Simulation summary

When MnCdTl$_2$Cl$_6$ in R$\bar{3}$, no. 148 is calculated with r²SCAN+U+rVV10, the occupied Mn 3d band centre relative to the VBM is -2.95 eV, the Cl 3p orbital occupancy per atom is 5.6 and the occupied Cl 3p band centre relative to the VBM is -2.32 eV.